When an isolated sheet of InTaPI (No. 156) (1 monolayer) is calculated with rev-vdW-DF2, the ΔHf is -0.23 eV per atom.

We ran r2SCAN on Sr2CaMgF8 (I4/mmm) (remark: doubtful: it includes the strain energy of another functional's geometry) and found that its ΔHf is -4.01 eV per atom.

We ran PBEsol on the (0001) surface of α-Al2O3 (R-3c) (6.6 Å film) and found that its CBM depth below vacuum is 1.99 eV. Experiment gives Al2O3 (amorphous) an electron affinity of 3 eV.

When ordered Cd0.5Hg0.5S (No. 8) is calculated with PBEsol, the volume per atom is 25.1 A^3/atom.

When the (110) surface of zinc-blende AlAs (F-43m) (8.0 Å film) is calculated with r2SCAN, the mean nearest-neighbour distance is 2.432 Å, the film thickness measured between the outermost atomic centers is 6.484 Å and the separation of the closest pair of atoms is 2.422 Å.

We ran r2SCAN on 4H-germanium (0001) (d_slab = 19.7 Å, hydrogen termination) (remark: doubtful: it includes the strain energy of another functional's geometry) and found that its surface energy referenced to the bulk and molecular H2 is 0.280 J/m^2.

We ran Tersoff (force field) on zinc-blende Si0.5Ge0.5 and found that its ΔH_mix from the Fd-3m end members Ge and Si is 8.959 meV/atom.

When the (11-20) surface of PbSnSTe (R3m) (8.6 Å film) is calculated with HSE06, the calculated energy band gap is 1.30 eV.

We ran optB88-vdW on ordered Hf0.5Ti0.5C (No. 166) and found that its D(E) averaged from about 0.4 eV below to about 0.4 eV above EF is 0.157 states/eV per atom.

When GaZnPS (11-20) (No. 160) (7.6-Å-thick slab) is calculated with HSE06@PBE, the calculated minimum vertical band gap is 3.208 eV.

When ordered HgSe0.25S0.75 (No. 215) is calculated with PBEsol0, the calculated energy band gap is 0.77 eV.

When Cr2Nb2CN (110) (No. 99) (6.4-Å-thick slab) is calculated with PBE (remark: doubtful), the D(E) averaged from about 0.2 eV below to about 0.2 eV above EF is 0.608 states/eV per atom.

We ran SevenNet-0 (machine-learned potential) on Cd2Au3 (001) (No. 12) (14.2-Å-thick slab) and found that its γ_surf is 0.54 J/m^2.

When ordered Sn0.5Ge0.25Si0.25 (No. 160) is calculated with PET-OMat-S (machine-learned potential), the C44 is 27.75 GPa, the Poisson's ratio from the Hill-averaged bulk and shear moduli is 0.234, the estimated Vickers hardness (empirical correlation) is 4.681 GPa, the isotropic aggregate VP is 4.298 km s⁻¹, the transverse elastic wave velocity in the polycrystal is 2.531 km s⁻¹ and the elastic-constant Debye temperature TD is 271.8 K.

When an isolated sheet of lanthanum tritelluride is calculated with PBE, the cell length a is 4.430 Å and the thickness between the outermost atoms is 9.572 Å.

We ran rVV10 on an isolated sheet of CuSnO2 (No. 99) (N = 2 layers) (remark: doubtful) and found that its E_vac − EF is 5.13 eV.

We ran PBE on the V_Ga[0] defect (next to 3 As and 1 Sb) in Ga3PAsSb (No. 156) (simulation box of 24 atoms) and found that its average displacement of first-nearest-neighbor atoms away from the defect site is -0.280 Å and its maximum host-atom displacement is 0.432 Å.

We ran HSE06 on an isolated sheet of AlBN2 and found that its calculated energy band gap is 4.52 eV.

When Zr2HfN3 (010) (No. 12) (9.6-Å-thick slab) is calculated with PBEsol, the γ_surf is 2.93 J/m^2.

When ordered Cd0.5Zn0.5O (11-20) (No. 156) (16.8-Å-thick slab) is calculated with PBEsol0, the ionization energy is 6.94 eV.

We ran PBEsol on the Pb_In defect in InGaO3 (No. 161) (Pb doping level: 12.5%) (remark: doubtful) and found that its total spin magnetic moment of the cell is 0.924 μ_B.

We ran PBE+D3(BJ) on an isolated sheet of MoSeTe (No. 164) (N = 2 layers) and found that its cleavage energy is 0.65 J/m^2.

When a neutral Sb vacancy (next to 1 Ga and 3 In) in InGaPSb (R3m) (32-atom cell) is calculated with HSE06+D3(BJ) (remark: doubtful: the moment doesn't fit the electron count, so bands are partly filled on this k-mesh), the calculated electronic gap between occupied and empty levels is 0.000 eV, the total spin magnetic moment of the cell is 0.754 μ_B and the largest single-site spin moment (m_max) is 0.051 μ_B.

We ran r2SCAN on ordered TiGe0.5Si1.5 (100) (No. 5) (4.2-Å-thick slab) and found that its E_vac − EF is 4.27 eV.

When Al7P3Sb3As (No. 1) is calculated with vdW-DF-cx, the calculated energy band gap is 1.20 eV.

We ran PBE on the Sn_Sb defect in TaSbO5 (No. 6) (substituted fraction x = 1/4) and found that its cell length a is 3.906 Å, its unit-cell edge length b is 3.891 Å, its cell parameter along the c axis is 6.879 Å, its doped-site bond distance d_avg, averaged over the 6 nearest neighbours is 2.063 Å and its volume change per atom is 1.385 %.

When ZnHgSeTe (11-20) (No. 160) (6.6-Å-thick slab) is calculated with PBE+D4 (remark: doubtful: it includes the strain energy of another functional's geometry), the γ_surf is 0.30 J/m^2.

We ran r2SCAN on the Bi_Si defect in TiMg2SiO6 (No. 146) (substituted fraction x = 1/4) and found that its total spin magnetic moment of the cell is 1 μ_B and its largest single-site spin moment (m_max) is 0.143 μ_B.

When potassium tetrathioantimonate (001) (No. 217) (19.2-Å-thick slab) is calculated with PW91 (remark: doubtful: it includes the strain energy of another functional's geometry), the γ_surf is 0.27 J/m^2.

We ran PBEsol on a (11-20) film of HfB2 (about 8 Å thick, with Lu for the outermost Hf) and found that its mean nearest-neighbour distance is 1.977 Å, its thickness between the outermost atoms is 6.776 Å and its nearest-neighbour separation between a substitutional atom and the host film is 2.579 Å.

When a neutral C-on-N antisite in Nb3CN2 (P-6m2) (24-atom cell) is calculated with PBE, the D(E) averaged from about 0.4 eV below to about 0.4 eV above EF is 0.427 states/eV per atom.

We ran PBE on the (010) surface of SrZrAl2Ge2 (Imm2) (4.2 Å film) and found that its γ_surf is 0.80 J/m^2.